Computed values

tetragonal Mg-Mo-Au compound MgMoAu2 (P4/mmm) by BLYP → density of states N(E) averaged over approximately EF ± 0.2 eV 0.529 states/eV per atom, mean carrier speed at the Fermi energy 4.996 10⁵ m/s
hexagonal cesium rubidium sodium phosphide CsRbNaP (P6_3mc) by SevenNet-l3i5 (machine-learned potential) → polycrystalline transverse sound velocity 1.625 km/s, elastic Debye temperature θD 161.6 K
cubic Zr-Ru-Co-Ga compound ZrRuCoGa (F-43m) by HISS (remark: doubtful) → calculated Eg^dir 0.597 eV
trigonal CsGaNH (P3m1) by PET-OMat-S (machine-learned potential) → E_form -0.05 eV/atom
hexagonal calcium cobalt boride CaCo3B2 (P6/mmm) by r2SCAN → E_form -0.23 eV/atom
monoclinic Ti-Nb-Al-Ru compound Ti3Nb2AlRu6 (C2/m) by PET-OMat-S (machine-learned potential) → K0 212 GPa
orthorhombic Zr-Ru-Cu compound Zr4RuCu (Cmmm), +0.5% biaxial strain in the (100) plane by PBEsol → mean atomic volume 18.7 Å^3/atom
trigonal Cd4Hg2SSe5 (P3m1) by PBEsol+D3(BJ) (remark: doubtful: it includes the strain energy of another functional's geometry) → E_form -0.38 eV/atom
tetragonal titanium arsenide Ti2As (P4/nmm), on the lattice of Sc2As by PBEsol → density of states N(E) averaged over approximately EF ± 0.2 eV 1.168 states/eV per atom
Rb2SeCl4IBr (I4mm), +2.25% shear strain between [100] and [001] by DD-r2SCANH → calculated Eg^dir 3.537 eV
MgInGa4S8 (F-43m), -2% uniaxial strain along [111] by LAK → density of states N(E) averaged over approximately EF ± 0.4 eV 0.179 states/eV per atom
tetragonal Sc-Zr-Ga compound ScZrGa (I4mm) by HSE06 → E_form -0.44 eV/atom
orthorhombic Mg2Ni4As3P (Amm2) by PBEsol+DMFT → long-time d-shell moment in the paramagnet (maximum over sites) 0.051 μ_B, largest unscreened (instantaneous) d-shell local moment 0.957 μ_B, quasi-particle mass in units of the bare band mass 1.201
orthorhombic Bi2GeO5 (Cmc2_1), +1% biaxial strain in the (001) plane by r2SCAN → lowest zone-center optical phonon frequency (negative if imaginary) 50.83 cm^-1, mean electronic dielectric constant ε∞ 4.801, direction-averaged n(0) 2.191
orthorhombic ordered Hg0.5Zn0.5Te (Pmc2_1) by r2SCAN → lattice constant a 4.457 Å, b-axis length 7.755 Å, c lattice constant 7.368 Å, crystallographic density Dx 6.796 g/cc, average nearest-neighbour interatomic distance 2.696 Å
tetragonal Cd4HgSeTe4 (I-4), -2.4% uniaxial strain along [110] by PET-MAD-S 1.6 (machine-learned potential) → mean atomic volume 33.7 Å^3/atom